Formula, Case, Functional, Remark, "Log10 of the reaction probability per collision from the gas (300 °C, if the layer doesn't block it)"
CH3CH(CH3)OH* → CH3CH(CH3)O* + H* on Mo(110) already carrying 1.8 × 10¹⁴ CH2CHCHCH2/cm², supercell area of 1.12 nm², harmonic transition-state theory on r²SCAN+rVV10//rev-vdW-DF2, "the same calculation in rev-vdW-DF2 missed its lab check on clean surfaces' barriers; the layer has a lower arrangement that the search missed; any barrier to entering the layer is left out; may be too fast, as any rise to the separated fragments isn't counted", 0.0
HCOOH* → COOH* + H* step on an Ru(0001) slab with 3.1 Me-amd per nm² already adsorbed, "1.59 nm² cell, Me-amd: N,N'-dimethylacetamidinate", harmonic transition-state theory on r²SCAN+rVV10//rev-vdW-DF2, the same calculation in rev-vdW-DF2 missed its lab check on clean surfaces' barriers; any barrier to entering the layer is left out, -0.4